{"compound": "Ca3Cu2Mn2Sb4", "space_group": "P-3m1, trigonal", "system": "neutral antimony-on-calcium antisite (9-fold site), 33 atoms/cell", "method": "r2SCAN", "density of states within about 0.4 eV of the Fermi level [states/eV per atom]": 0.245, "spin polarisation near the Fermi level [%]": 1.14, "net spin moment of the cell [μB]": 0.745, "largest spin moment on one atom [μB]": 4.095}
{"compound": "Mg9In2Al", "space_group": "P4/mmm", "system": "neutral Mg-on-In antisite, 48-atom cell", "method": "PBEsol", "density of states within about 0.4 eV of the Fermi level [states/eV per atom]": 0.404}
{"compound": "CaMgAl", "space_group": "C2/m", "method": "r2SCAN", "density of states within about 0.4 eV of the Fermi level [states/eV per atom]": 0.530}
{"compound": "Zn2ScAs2", "space_group": "P-3m1", "method": "HSE06", "density of states within about 0.4 eV of the Fermi level [states/eV per atom]": 0.343}
{"compound": "Sr2Zn6Sn3", "space_group": "P31m, trigonal", "system": "neutral zinc vacancy (8-fold site), 33 atoms/cell", "method": "HSE06", "density of states within about 0.4 eV of the Fermi level [states/eV per atom]": 0.270}
{"compound": "Co3Ag2", "space_group": "P3m1, trigonal", "system": "palladium on the silver site (site 3 of 4), 25% Pd doping", "method": "SCAN+rVV10", "density of states within about 0.4 eV of the Fermi level [states/eV per atom]": 0.743, "spin polarisation near the Fermi level [%]": -62.93, "net spin moment of the cell [μB]": 11.46, "largest spin moment on one atom [μB]": 2.086}
{"compound": "BaPdAuGe2", "space_group": "Cmme, orthorhombic", "system": "potassium on the barium site, 1/6 substitution", "method": "HSE06", "density of states within about 0.4 eV of the Fermi level [states/eV per atom]": 0.406}
{"compound": "CaC6", "space_group": "P63/mmc", "system": "Zr substituting for Ca, 1 in 8", "method": "HSE06", "density of states within about 0.4 eV of the Fermi level [states/eV per atom]": 0.154}
{"compound": "Ag3BiSe4", "space_group": "Pmn2_1, orthorhombic", "system": "chlorine on the selenium site (site 1 of 3), 1/16 substitution", "method": "LDA", "density of states within about 0.4 eV of the Fermi level [states/eV per atom]": 0.539}
{"compound": "Zr2Rh25", "space_group": "I4/mmm, tetragonal", "system": "middle impurity pair", "method": "LDA", "density of states within about 0.4 eV of the Fermi level [states/eV per atom]": 1.323}
{"compound": "Fe3Pt2Pd2Ni3", "space_group": "P4mm, tetragonal", "method": "LDA", "density of states within about 0.4 eV of the Fermi level [states/eV per atom]": 1.175, "spin polarisation near the Fermi level [%]": -37.83, "largest spin moment on one atom [μB]": 2.807}
{"compound": "SnSi7GeC", "space_group": "Cm, monoclinic", "method": "HSE06", "density of states within about 0.4 eV of the Fermi level [states/eV per atom]": 0.062, "energy of mixing from SnSi8C and SnGe8C in the Cm structure [meV/atom]": -6.964}
{"compound": "CsCl-type MnPd", "system": "sodium on the palladium site, 1/16 substitution", "method": "r2SCAN", "density of states within about 0.4 eV of the Fermi level [states/eV per atom]": 0.485, "net spin moment of the cell [μB]": 0.000}
{"compound": "GeBiSbTe4", "space_group": "P2, monoclinic", "system": "neutral antimony-on-bismuth antisite (site 1 of 2), 28 atoms/cell", "method": "PBEsol", "density of states within about 0.4 eV of the Fermi level [states/eV per atom]": 0.316}
{"compound": "Hf5TiC2N4", "space_group": "P-3m1, trigonal", "system": "neutral titanium-on-hafnium antisite (site 2 of 3), 36 atoms/cell", "method": "PBEsol", "density of states within about 0.4 eV of the Fermi level [states/eV per atom]": 0.278}
{"compound": "SrPtAgGa2", "space_group": "Cmme, orthorhombic", "method": "LDA", "density of states within about 0.4 eV of the Fermi level [states/eV per atom]": 0.520}
{"compound": "ScVAu4", "space_group": "P4/mmm, tetragonal", "system": "nickel on the gold site (next to 5 Au, 4 Sc and 1 V), 1/16 substitution", "method": "r2SCAN+rVV10", "density of states within about 0.4 eV of the Fermi level [states/eV per atom]": 0.449, "spin polarisation near the Fermi level [%]": 26.71, "net spin moment of the cell [μB]": 7.329, "largest spin moment on one atom [μB]": 2.193}
{"compound": "LaY5Al4", "space_group": "P4/mmm, tetragonal", "system": "neutral yttrium vacancy (site 3 of 3), 40 atoms/cell", "method": "HSE06", "density of states within about 0.4 eV of the Fermi level [states/eV per atom]": 0.544}
{"compound": "La3YZn3Ga", "space_group": "R3m, rhombohedral", "method": "r2SCAN-L", "density of states within about 0.4 eV of the Fermi level [states/eV per atom]": 0.926}
{"compound": "BaPb3Cu4Te8", "space_group": "I4mm, tetragonal", "method": "PBEsol", "density of states within about 0.4 eV of the Fermi level [states/eV per atom]": 0.215}
{"compound": "RhPtGa4", "space_group": "P4/mmm, tetragonal", "system": "neutral platinum-on-rhodium antisite, 48 atoms/cell", "method": "HISS", "remark": "doubtful", "density of states within about 0.4 eV of the Fermi level [states/eV per atom]": 0.379}
{"compound": "Cs4Cu3NiAs4", "space_group": "P1, triclinic", "method": "r2SCAN+rVV10", "density of states within about 0.4 eV of the Fermi level [states/eV per atom]": 0.497, "spin polarisation near the Fermi level [%]": -24.70, "largest spin moment on one atom [μB]": 0.574}
{"compound": "Mo6BiSe8", "space_group": "R-3, rhombohedral", "system": "neutral selenium vacancy (3-fold site), 30 atoms/cell", "method": "vdW-DF3-opt2", "density of states within about 0.4 eV of the Fermi level [states/eV per atom]": 0.448}
{"compound": "aluminum diboride", "space_group": "P6/mmm, hexagonal", "system": "silicon on the aluminum site, 1/8 substitution", "method": "PBEsol", "density of states within about 0.4 eV of the Fermi level [states/eV per atom]": 0.129}